According to DFT (r2SCAN), the (100) surface of RuAsSe [P21] (11.2 Å film) has an electron affinity (EA) of 5.0 eV.
According to rev-vdW-DF2, a P(Se) center (site 4 of 4) in monoclinic TaZr2HfSe8 [C2/m] (1 in 16) has a N(E) within ~0.4 eV of EF of 0.331 states/eV per atom.
At the HSE12 level, the monoclinic In2CdCu2Se5 (010) surface [Cm] (4.1 Å film) shows an ionization potential (IP) of 5.7 eV.
At the HISS level, an Au(Pd) center in orthorhombic Sn2AgPdBa [Cmme] (1 in 6) shows a N(E) within ~0.4 eV of EF of 0.396 states/eV per atom.
According to WC, hexagonal Ag2LaMg [P63/mmc] has a N(E) within ~0.4 eV of EF of 0.720 states/eV per atom.
At the BEEF-vdW level, a neutral V(Ni) center in tetragonal NiCo2Fe4Mn [I4/mmm] (32-atom cell) shows a N(E) within ~0.4 eV of EF of 0.918 states/eV per atom, a spin polarization near the Fermi level of -25.68 %, a M_tot per cell of 68.92 Bohr magnetons and a largest single-site spin moment (m_max) of 2.729 Bohr magnetons.
According to hybrid DFT (HSE06), a film, in (110) orientation, of Pt4Co5 (about 11 Å thick ({100} on the underlying cubic axes), with Cu for the outermost Co) has a calculated band gap Eg of 0.0 eV.
At the HSE12 level, the tetragonal MgRa2F6 (100) surface [I4/mmm] (4.1 Å film) shows a calculated band gap Eg of 8.4 eV.
At the DFT (r2SCAN) level, a Sn(Sb) center in trigonal Pd2SbTe3 [P-3] (1 in 6) shows an a-axis lattice constant of 8.122 Å, a unit-cell edge length c of 5.184 Å, a doped-site bond distance d_avg, averaged over the 3 nearest neighbours of 2.780 Å and a ΔV_atom/V_atom of 0.233 %.
At the r2SCANh level, rhombohedral Cr2ZnBaO8 [R-3] shows a calculated largest energy gap near the Fermi level of 3.767 eV and a calculated HOMO-LUMO energy gap ΔEHL of 3.767 eV.
According to PET-OMat-S+D3(BJ) (machine-learned potential), the (110) surface of In2GeTe [I-42d] (6.8 Å film) has a surface energy σ of 0.5 J/m^2.
According to SCAN+rVV10, body-centered cubic Ta has a N(E) within ~0.2 eV of EF of 1.350 states/eV per atom and a mean Fermi speed of 6.046 10⁵ m/s.
At the DFT (r2SCAN) level, a neutral Al vacancy in IrAlF6 [R-3] (32-atom cell) shows a M_tot per cell of 3 Bohr magnetons and a largest single-site spin moment (m_max) of 0.514 Bohr magnetons.
At the DFT (PBEsol) level, the rhombohedral ordered PbSe0.4Te0.6 (11-20) surface [R-3m] (4.5 Å film) shows a surface energy σ of 0.3 J/m^2.
According to LAK, a neutral Ir(Ti) center in orthorhombic IrTi2CaO8 [Cmmm] (24-atom cell, from the pure elements) (remark: doubtful: it includes the strain energy of another functional's geometry) has a formation energy E_f of 6.7 eV.
According to MACE-MPA-0 (machine-learned potential), the (100) surface of Sc4Ge2O [I4/mmm] (10.3 Å film) has a surface energy σ of 1.1 J/m^2.
According to PET-OMat-S (machine-learned potential), a Ca(Mg) center (next to 12 Cu, 1 In and 3 Mg) in trigonal InCu8Mg3 [P3m1] (1 in 9) has a substitution energy E_sub of -0.1 eV.
At the r2SCAN0 level, Mn substituting for Ta (site 2 of 2) in SrTa4O11 [P6322] (1 in 8) shows a calculated largest energy gap near the Fermi level of 1.951 eV, a calculated HOMO-LUMO energy gap ΔEHL of 1.754 eV, a M_tot per cell of 2 Bohr magnetons and a largest single-site spin moment (m_max) of 2.432 Bohr magnetons.
According to HSE03+SOC, Pd2AuZn [P4/mmm] has a calculated band gap Eg of 0.0 eV.
At the DFT (r2SCAN) level, a Pt(Ru) center (4-fold site) in monoclinic Ga8Ru3Y3 [C2/m] (1 in 6) shows a substitution energy E_sub of -1.4 eV.
At the r2SCAN+SOC level, the (110) surface of ZrTiPdIn [P4mm] (6.4 Å film) shows a N(E) within ~0.2 eV of EF of 0.767 states/eV per atom.
According to HSEsol+SOC, a film, in (001) orientation, of BiCuO3 (about 13 Å thick (on the ordered crystal's own axes), with As for the outermost Bi) has an electron affinity (EA) of 5.6 eV.
According to DFT (r2SCAN), tetragonal Cu3NiPd4 [P4/mmm] has an a-axis lattice constant of 4.152 Å and a unit-cell edge length c of 6.110 Å.
At the hybrid DFT (HSE06) level, a film, in (0001) orientation, of V (about 11 Å thick, with Mn for the outermost V) shows a calculated band gap Eg of 0.0 eV.
According to SevenNet-l3i5 (machine-learned potential), a Br(F) center in tetragonal AgScRb2F6 [I4/mmm] (1 in 18) has a substitution energy E_sub of 2.8 eV.
At the DFT (PBEsol) level, a neutral Ge(Si) center (next to 4 Ge) in rhombohedral ordered Si0.5Ge0.5 [R3] (32-atom cell, Ge-rich) shows a formation energy E_f of 0.3 eV.
At the DFT (r2SCAN) level, a neutral V(Nb) center (next to 9 Co, 3 Cu, 3 Nb and 1 Ti) in monoclinic CuCo7Nb3Ti [Cm] (36-atom cell) shows a N(E) within ~0.4 eV of EF of 1.242 states/eV per atom.
At the rev-vdW-DF2 level, a Ti(Nb) center in tetragonal InPt6Nb [P4/mmm] (1 in 4) shows a N(E) within ~0.4 eV of EF of 0.401 states/eV per atom.
At the PET-OMat-S (machine-learned potential) level, Ni2RhAl4 [I4/mmm] shows a V/N of 14 A^3/atom.
At the hybrid DFT (HSE06) level, the (100) surface of NiSeO3 [Pnma] (8.8 Å film) (remark: not the ground state) shows a calculated band gap Eg of 3.4 eV.
According to DFT (PBEsol), the monoclinic SnGeBi2Se5 (010) surface [Cm] (5.8 Å film) has an electron affinity (EA) of 3.6 eV.
According to hybrid DFT (HSE06), the tetragonal SnCdNaKS4 (100) surface [I-4] (10.5 Å film) has a surface energy σ of 0.3 J/m^2.